DFT results

crystal & space group & system & theory & remark & result & measured \\
\hline
GeBi$_4$Te$_7$ & P$\bar{3}$m1 & neutral missing Te atom (site 2 of 4), 36-atom cell, μ$_i$ = μ$_i$(pure element) & LDA & doubtful: it includes the strain energy of another functional's geometry & formation energy 2.51 eV & - \\
(10$\bar{1}$0)-oriented δ′-niobium(III) nitride surface & - & 10.3-Å-thick slab & BLYP & - & work function 2.79 eV & NbN (phase not stated): work function = 3.92 eV \\